Simulation summary

Q: What does r²SCAN give for orthorhombic Y3Pd2Ga9 [Immm]?
A: The abs. cross section per particle volume (small sphere in water, 400–700 nm) is 12 μm²/μm³ and the abs. cross section per particle volume (small sphere in water, 700–1350 nm) is 3.4 μm²/μm³.

Task: estimate the r²SCAN result for triclinic Ni5Pt6 [P1].
Answer: first-neighbor distance r(Ni–Ni) 2.60 Å and shortest Ni–Pt distance 2.60 Å